## LiRaBr<sub>3</sub> [R-3c, No. 167]
r2SCAN+rVV10 results
ρ: 5.49 g/cm3
energy relative to the most stable decomposition products: 25 meV/atom
cohesive energy E<sub>c</sub>: 3.72 eV per atom

## lithium tungsten oxide (Li<sub>2</sub>WO<sub>4</sub>) [R-3, No. 148]
r2SCAN meta-GGA results
ρ: 4.60 g/cm3
energy relative to the most stable decomposition products: -33 meV/atom
cohesive energy E<sub>c</sub>: 5.63 eV per atom

## palladium dichloride (PdCl<sub>2</sub>) [C2/c, No. 15]
r2SCAN+rVV10 results
ρ: 4.28 g/cm3
energy relative to the most stable decomposition products: 31 meV/atom
cohesive energy E<sub>c</sub>: 3.04 eV per atom
lab value: PdCl2 (orthorhombic, Pnnm): density = 4 g/cm³ (291 K); PdCl2 (phase not stated): cohesive energy = 2.83 eV per atom (heats of formation)

## lithium orthoantimonate (Li<sub>3</sub>SbO<sub>4</sub>) [I4/mmm, No. 139]
r2SCAN meta-GGA results
ρ: 4.70 g/cm3
cohesive energy E<sub>c</sub>: 4.29 eV per atom

## cesium magnesium trichloride (CsMgCl<sub>3</sub>) [P6<sub>3</sub>/mmc, No. 194]
r2SCAN+rVV10 results
ρ: 3.19 g/cm3
energy relative to the most stable decomposition products: -26 meV/atom
cohesive energy E<sub>c</sub>: 3.66 eV per atom
lab value: density = 3.07 g/cm³ (hexagonal, CsNiCl3 type, single crystal, directly measured density)

## MgPtI<sub>6</sub> [P312, No. 149]
optB86b-vdW results
ρ: 5.61 g/cm3

## NiTiS<sub>2</sub> [P3m1, No. 156]
DFT-LDA results
ρ: 4.85 g/cm3
density of states at the Fermi energy: 0.09 per eV per atom

## AgSbO3 [Fd-3m]
r2SCAN+rVV10 results
ρ: 6.85 g/cm3
energy relative to the most stable decomposition products: -49 meV/atom
cohesive energy E<sub>c</sub>: 4.10 eV per atom

## KTaB2O6 [Pmn21]
r2SCAN+rVV10 results
ρ: 4.25 g/cm3
energy relative to the most stable decomposition products: 31 meV/atom
cohesive energy E<sub>c</sub>: 6.69 eV per atom

## tantalum monohydride (TaH) [P4<sub>2</sub>/mmc, No. 131]
r2SCAN meta-GGA results
ρ: 14.57 g/cm3
energy relative to the most stable decomposition products: 99 meV/atom
density of states at the Fermi energy: 0.22 per eV per atom
lab value: TaH (phase not stated): density = 15.1 g/cm³ (given as specific gravity)

## germanium monohydride (GeH) [P-3m1, No. 164]
r2SCAN+rVV10 results
ρ: 3.57 g/cm3
cohesive energy E<sub>c</sub>: 3.09 eV per atom

## AcIrB [Cmce, No. 64]
DFT (PBE) results
ρ: 11.59 g/cm3
energy relative to the most stable decomposition products: 47 meV/atom
cohesive energy E<sub>c</sub>: 6.33 eV per atom
density of states at the Fermi energy: 0.39 per eV per atom